| Compound | Symmetry | System | Theory | Remark | Result |
|---|---|---|---|---|---|
| tetragonal Ra2AcNbO6 | I4/m | - | HSE06 hybrid DFT | - | calculated least direct gap 4.64 eV; density 8.39 g/cm³; energy above competing phases 16 meV/atom |
| tetragonal Mn3Al | I4/mmm | - | r2SCAN meta-GGA | - | net magnetic moment 0.51 μB/atom |
| K2TlVS4 | I-42m | - | r2SCAN meta-GGA | - | formation energy -1.15 eV/atom |
| Lu2O2(SO4) | C2/c | - | PBEsol, quasi-harmonic to first order | - | mean linear thermal expansion at 300 K by PBEsol 12.1 10⁻⁶/K; mean linear thermal expansion from 300 to 1000 K by PBEsol 13.4 10⁻⁶/K; mean Grüneisen parameter at 300 K by PBEsol 1.85; thermal pressure coefficient at 300 K by PBEsol 4.85 MPa/K |
| rhombohedral Mg2NiIrO6 | R3 | - | r²SCAN+U | - | density 6.41 g/cm³; energy above competing phases 33 meV/atom |
| monoclinic La2MgCoO6 | P21/c | - | r²SCAN+U | the magnetic order is undecided | net magnetic moment 0.30 μB/atom |
| tetragonal Cu2VO4 | I41/amd | - | r2SCAN meta-GGA | the magnetic order is undecided | largest atomic moment 0.39 μB; magnetisation 0.00 T; size of the spin polarisation at Fermi level 0.0 % |
| rhombohedral Y2Fe17 | R-3m | transition: Curie | r²SCAN disordered spins | - | mean-field Curie temperature from disordered spins 2304 K |